DFT results

Compound & Symmetry & System & Theory & Energy of substitution [eV] \\
\hline
germanium diselenide & I$\bar{4}$2d & Sn substitutional on Se, 1 in 32 & r2SCAN & 1.18 \\